First-principles data

trigonal MgHgZnSe3 [P3m1, trigonal], biaxially strained by -3% in the (11-20) plane, cell otherwise fixed by r2SCAN+D4 → energy relative to the unstrained cell 19.07 meV/atom, mean in-plane stress, positive in tension -4.142 GPa
KAuC2 [P42/mmc], +1.2% biaxial strain in the (001) plane by r2SCAN meta-GGA → energy relative to the unstrained cell 4.855 meV/atom, mean in-plane stress, positive in tension 2.561 GPa
rhombohedral SnGe3S2Se2 [R3m, rhombohedral], -0.5% equibiaxial strain in (0001) by r2SCAN meta-GGA (remark: doubtful: it relaxed to a cell whose proportions differ from the given one's by over 8%) → energy relative to the unstrained cell 0.195 meV/atom, mean in-plane stress, positive in tension -0.253 GPa
orthorhombic TiSi3C4 [Amm2, orthorhombic], uniaxially strained by +1.5% along [010] by GGA-PBEsol → energy relative to the unstrained cell 2.105 meV/atom, uniaxial stress, positive in tension 4.202 GPa
Ti3AlC [Pm-3m], +2.25% uniaxial strain along [110] by SevenNet-l3i5 (machine-learned potential) → energy relative to the unstrained cell 3.852 meV/atom, uniaxial stress, positive in tension 3.723 GPa
orthorhombic Y2ScInN4 [Cmmm, orthorhombic], -2.4% equibiaxial strain in (001) by TM → energy relative to the unstrained cell 19.64 meV/atom, mean in-plane stress, positive in tension -9.724 GPa
orthorhombic Sn3Si2Ge [Imm2, orthorhombic], -1% equibiaxial strain in (001) by GGA-PBEsol → energy relative to the unstrained cell 1.747 meV/atom, mean in-plane stress, positive in tension -1.033 GPa
trigonal ScAl3N4 [P3m1, trigonal], -1% equibiaxial strain in (0001) by r2SCAN+rVV10 → energy relative to the unstrained cell 2.743 meV/atom, mean in-plane stress, positive in tension -3.878 GPa
tetragonal AgAlSiSe4 [I-4, tetragonal], uniaxially strained by -1% along [001] by GGA-PBEsol → energy relative to the unstrained cell 0.215 meV/atom, uniaxial stress, positive in tension -0.285 GPa
orthorhombic Rb2AuCl [Cmcm, orthorhombic], uniaxially strained by +1.2% along [010] by r2SCAN meta-GGA → energy relative to the unstrained cell 0.387 meV/atom, uniaxial stress, positive in tension 0.279 GPa
half-Heusler TiCoSb, +1.5% equibiaxial strain in (001) by PET-MAD-S 1.6 (machine-learned potential) → energy relative to the unstrained cell 6.884 meV/atom, mean in-plane stress, positive in tension 4.363 GPa
rock-salt PbSe, biaxially strained by +1% in the (110) plane, cell otherwise fixed by rVV10 → energy relative to the unstrained cell 2.126 meV/atom, mean in-plane stress, positive in tension 1.094 GPa
rhombohedral GaAl3P2Bi2 [R3m, rhombohedral], +0.75% equibiaxial strain in (0001) by SG4 → energy relative to the unstrained cell 0.951 meV/atom, mean in-plane stress, positive in tension 0.828 GPa
cubic PdAl2 [Fm-3m, cubic], +1.2% equibiaxial strain in (001) by PET-MAD-S 1.6 (machine-learned potential) → energy relative to the unstrained cell 1.883 meV/atom, mean in-plane stress, positive in tension 1.513 GPa
cubic Na3AuO [Pm-3m, cubic], +3% equibiaxial strain in (001) by WC → energy relative to the unstrained cell 8.889 meV/atom, mean in-plane stress, positive in tension 2.362 GPa
rhombohedral BaPbF6 [R-3, rhombohedral], shear strain of +2.25% between the [1-100] and [0001] directions by r2SCAN meta-GGA → energy relative to the unstrained cell 0.369 meV/atom, shear stress 0.351 GPa
rhombohedral PbSnSSe [R3m, rhombohedral], +1.6% strain along [1-100], no Poisson relaxation by r2SCAN+rVV10 → energy relative to the unstrained cell 0.681 meV/atom, uniaxial stress, positive in tension 0.705 GPa
monoclinic In4Al2NSbAs4 [Pm, monoclinic], uniaxially strained by +0.5% along [100] by HSE06 hybrid DFT → energy relative to the unstrained cell 0.176 meV/atom, uniaxial stress, positive in tension 0.434 GPa
tetragonal CdZn3Se4 [P-4m2, tetragonal], +0.75% equibiaxial strain in (110) by r2SCAN meta-GGA → energy relative to the unstrained cell 0.589 meV/atom, mean in-plane stress, positive in tension 0.515 GPa
rhombohedral RbCO3 [R-3c, rhombohedral], -2.4% equibiaxial strain in (11-20) by r2SCAN+SOC → energy relative to the unstrained cell 1.526 meV/atom, mean in-plane stress, positive in tension -0.517 GPa
trigonal Mg2H2O3 [P-3m1, trigonal], uniaxially strained by -3% along [11-20] by r2SCAN+D3(BJ) → energy relative to the unstrained cell 5.112 meV/atom, uniaxial stress, positive in tension -6.730 GPa
trigonal SnSi2 [P3m1, trigonal], +3.6% equibiaxial strain in (0001) by GFN1-xTB (tight binding) → energy relative to the unstrained cell 22.85 meV/atom, mean in-plane stress, positive in tension 3.767 GPa
RbGaH4 [F-43m], -0.5% biaxial strain in the (111) plane by SevenNet-l3i5+D3(BJ) (machine-learned potential) → energy relative to the unstrained cell 0.067 meV/atom, mean in-plane stress, positive in tension -0.135 GPa
tetragonal Mg2Zn2SeTe3 [P-4m2, tetragonal], shear strain of +2.25% between the [100] and [001] directions by PBEsol+D3(BJ) → energy relative to the unstrained cell 0.782 meV/atom, shear stress 0.403 GPa
Ga2AlP3 [P3m1], +2% biaxial strain in the (0001) plane by CHGNet 0.3.0 (machine-learned potential) → energy relative to the unstrained cell 5.164 meV/atom, mean in-plane stress, positive in tension 1.842 GPa
wurtzite BeO [P63mc, hexagonal], -2% equibiaxial strain in (10-10) by r2SCAN meta-GGA → energy relative to the unstrained cell 9.213 meV/atom, mean in-plane stress, positive in tension -11.07 GPa
Ba2GaNbO6 [Fm-3m], -1.5% biaxial strain in the (111) plane by r2SCAN meta-GGA → energy relative to the unstrained cell 6.976 meV/atom, mean in-plane stress, positive in tension -5.818 GPa
monoclinic GaAl3P3Sb [Cm, monoclinic], uniaxially strained by -2% along [010] by r2SCAN meta-GGA → energy relative to the unstrained cell 3.571 meV/atom, uniaxial stress, positive in tension -2.568 GPa
AgSn2 [Fm-3m], +1.6% biaxial strain in the (111) plane by PET-OMAD-S (machine-learned potential) → energy relative to the unstrained cell -0.597 meV/atom, mean in-plane stress, positive in tension 0.148 GPa
tetragonal B2AsSb [P-4m2, tetragonal], shear strain of +4.5% between the [100] and [001] directions by WC → energy relative to the unstrained cell 11.68 meV/atom, shear stress 5.159 GPa
orthorhombic V2MoO8 [Cmm2, orthorhombic], uniaxially strained by -1.5% along [010] by GGA-PBEsol → energy relative to the unstrained cell 2.086 meV/atom, uniaxial stress, positive in tension -3.315 GPa
monoclinic Ta3Nb3As3Sb2P [C2, monoclinic], -0.75% equibiaxial strain in (001) by r2SCANh → energy relative to the unstrained cell 2.558 meV/atom, mean in-plane stress, positive in tension -3.039 GPa